First-principles data

Ag3 Au2 In1 in P1
functional: PBEsol
volume per atom: 17.4 Å^3/atom

Ga1 N6 Sc2 Y3 in Cm, neutral nitrogen monovacancy (next to 1 Sc and 5 Y), 36-atom cell, from the pure elements
functional: MACE-MPA-0+D3(BJ) (machine-learned potential)
formation energy E_f: 3.07 eV

Al1 Ga3 Ir2 Mn4 Pt2 Rh4 in Fmm2
functional: HSE06
total magnetic moment per atom: 1.17 Bohr magnetons per atom

Sr2ScRuO6 in R-3, N substituting for O, 1 in 18
functional: PBEsol
remark: not the ground state; doubtful: two programs disagree under PBEsol
ΔE_sub: 3.50 eV